First-principles data

## Al3 U1 in Pm-3m, #221
r2SCAN0 results
U spin moment: 2.49 μ_B